## AlCl₃ adsorbed on the Cl-precovered (7.8 nm⁻²), Al/Ir-terminated IrAl(110) surface, 1.02 nm² cell
rev-vdW-DF2 results
remark: an adsorbed state may be short-lived; it may split as it lands
shortest Al–Ir bond length between adsorbate and surface: 2.60 Å
shortest Cl–Ir bond length between adsorbate and surface: 2.49 Å
largest Al-Cl bond length inside the adsorbate: 2.35 Å